{"compound": "orthorhombic La3Pt2NiZnSn2(010) surface", "space_group": "Amm2, No. 38", "system": "19.4 Å thick film", "method": "r2SCAN+rVV10", "density of electronic states g(E) within roughly 0.2 eV on either side of the Fermi level [states/eV per atom]": 0.628}
{"compound": "hexagonal Na2AuSn3", "space_group": "P63/mmc, No. 194", "system": "neutral Au-on-Na antisite defect (Au(Na)) (6-fold site), 24 atoms per supercell", "method": "r²SCAN", "calculated ε(lowest unoccupied) − ε(highest occupied) [eV]": 0.000}